monoclinic Li2MgIrO4 (space group P2/m) by rMS-RPBEl -> DOS near E_F (about ±0.4 eV) 0.391 states/eV per atom, spin polarisation in the vicinity of the Fermi level -42.33 %, maximum local spin moment 0.556 μB
AcAuAsH (space group P3m1), neutral Au interstitial, 32-atom cell by r2SCAN -> max. displacement of host atoms 0.433 Å
cubic MgAg2Zn (space group Fm-3m), Ga dopant on a Mg site (GaMg), 1 in 8 by PBEsol -> DOS near E_F (about ±0.4 eV) 0.261 states/eV per atom
Sc10Sb5As3Se2 (space group Pm) by LDA (remark: doubtful: it includes the strain energy of another functional's geometry) -> mixing energy relative to Sc5Sb4Se and Sc5As4Se in the I4/m structure 24.09 meV atom⁻¹
BaLaFeO4 (space group I4mm), (100) surface, 9.4 Å film by r2SCAN -> DOS near E_F (about ±0.2 eV) 0.127 states/eV per atom, spin polarisation in the vicinity of the Fermi level -40.36 %, maximum local spin moment 3.883 μB
hexagonal Hf3AuCu2Zn3 (space group P-62m), (10-10)-oriented surface, 12.0 Å film by HSE06 -> DOS near E_F (about ±0.2 eV) 0.509 states/eV per atom
orthorhombic Ir6Zn5Ge (space group Cmmm), neutral Ge-on-Zn antisite (GeZn) (site 3 of 3), 36-atom cell, from the pure elements by r²SCAN+SOC (remark: doubtful: it includes the strain energy of another functional's geometry) -> ΔE_f -0.44 eV
tetragonal Ca6LaTe8 (space group I4/mmm), neutral La self-interstitial (La_i), 30-atom cell by r2SCAN -> DOS near E_F (about ±0.4 eV) 0.173 states/eV per atom